DFT results

## Cu3Ti [Fm-3m]
PET-OMat-S (machine-learned potential) results
remark: without LO-TO splitting
highest Γ-point phonon frequency: 264 cm-1

## Y₂SeS₂ [C2/c, monoclinic]
DD-PBE0 results
theoretical band gap: 2.50 eV

## SrPdAl₃ [I4mm, tetragonal], +1.12% shear strain between [001] and [110]
PET-OMat-S (machine-learned potential) results
energy difference ΔE with respect to the unstrained lattice: 0.285 meV/atom
σ_shear: 0.400 GPa

## AgInSn₂ [P4/mmm, tetragonal], +4.5% shear strain between [100] and [001]
PET-OMat-S (machine-learned potential) results
energy difference ΔE with respect to the unstrained lattice: 3.300 meV/atom
σ_shear: 0.895 GPa

## Li2Al2SSe3 [C2]
rSCAN results
theoretical band gap: 3.57 eV

## MgV₂Br₆ [C2/m, monoclinic]
r2SCAN+D3(BJ) results
remark: not the ground state
electron effective mass: 1.55 m_e

## Y₃Tl₃S₃TeSe₂ [Cm, monoclinic]
MACE-MPA-0 (machine-learned potential) results
shear modulus (VRH average): 15.95 GPa
Hill-averaged Young's modulus: 40.82 GPa
highest Γ-point phonon frequency of the simulation cell: 227.2 cm-1
ν (Hill average): 0.279
speed of sound (longitudinal, polycrystalline): 2.964 km s⁻¹
transverse sound velocity vt of the polycrystalline aggregate: 1.640 km s⁻¹

## Si₇Ge₉ [P3m1, trigonal], +1.6% uniaxial strain along [0001]
PET-OMat-S (machine-learned potential) results
atomic volume: 22.4 Å³ per atom

## Ag₂Cd₂I₅Cl [Cm, monoclinic]
DFT-PBEsol results
atomic volume: 34.1 Å³ per atom

## TiSTe [P-3m1], -3% biaxial strain in the (0001) plane
DFT (LDA) results
electronic DOS in a window of about ±0.2 eV centered on the Fermi energy: 0.531 states/eV per atom
energy difference ΔE with respect to the unstrained lattice: 15.14 meV/atom
mean biaxial stress (tension positive): -3.958 GPa

## Ti₄NiAu [P4/mmm, tetragonal]
DFT (LDA) results
lowest optical-branch frequency at the BZ center (negative for an imaginary mode): 87.74 cm-1

## Ni₃Cu [R3̄m, rhombohedral]
DFT-PBEsol results
remark: doubtful: it relaxed to a cell whose proportions differ from the given one's by over 8%
total magnetic moment per atom: 0.40 μB/atom

## NiAs-type cobaltous sulfide
DFT-r2SCAN results
cell length a: 3.300 Å
c lattice constant: 5.226 Å
ρ: 6.133 g/cm^3
average distance from each atom to its closest neighbor: 2.310 Å
mean Co–neighbor distance (6 nearest neighbors): 2.310 Å
lab value: a = 3.374, c = 5.17 Å (NiAs type), density 5.45 g/cm³ (sulfur-rich CoS1+x, x = 0.04-0.13)

## GaIn₂AlN₄ [Cmmm, orthorhombic]
HSE12s results
theoretical band gap: 2.01 eV

## TiNb2Mo2N5 [P3m1]
PET-OMAD-S (machine-learned potential) results
enthalpy of formation: -1.12 eV atom⁻¹

## Ta₂CuAl₃ [R3̄m, rhombohedral]
r2SCAN+SOC results
atomic volume: 14.8 Å³ per atom

## CaTiPt2In [I-4m2]
DFT-PBEsol results
bulk elastic modulus: 113 GPa

## α-silver aluminium oxide
DFT-PBEsol results
theoretical minimum direct energy gap: 2.808 eV

## Ta₇In [Fm3̄m, cubic], on the lattice of Zr7In
DFT (LDA) results
remark: doubtful: the average over energy may be far from the value at the Fermi level itself, and can even change the other way
electronic DOS in a window of about ±0.2 eV centered on the Fermi energy: 1.435 states/eV per atom

## Al₃As₂Bi [P3m1, trigonal], on the lattice of Al3As2Sb
DFT-r2SCAN results
theoretical band gap: 0.49 eV

## Cu₂Bi₂O₂SSe [P4mm, tetragonal], +2.4% uniaxial strain along [001]
r2SCAN+D3(BJ) results
remark: without LO-TO splitting
highest Γ-point phonon frequency: 446 cm-1

## ZrTiPt₂Si₂ [P4̄m2, tetragonal], -0.8% biaxial strain in the (100) plane
r2SCAN+D3(BJ) results
remark: without LO-TO splitting
highest Γ-point phonon frequency: 371 cm-1

## Cd₄ZnSe₂Te₃ [R3m, rhombohedral], on the lattice of Hg4ZnSe2Te3
PET-OMat-S (machine-learned potential) results
lowest optical-branch frequency at the BZ center (negative for an imaginary mode): 22.61 cm-1

## MgZrPdCu [F4̄3m, cubic]
DFT-PBEsol results
electronic DOS in a window of about ±0.2 eV centered on the Fermi energy: 0.779 states/eV per atom
average band velocity magnitude at EF: 3.986 10⁵ m/s
shear modulus (VRH average): 40.91 GPa
Hill-averaged Young's modulus: 110.4 GPa
elastic constant C11: 159.5 GPa
elastic constant C12: 104.0 GPa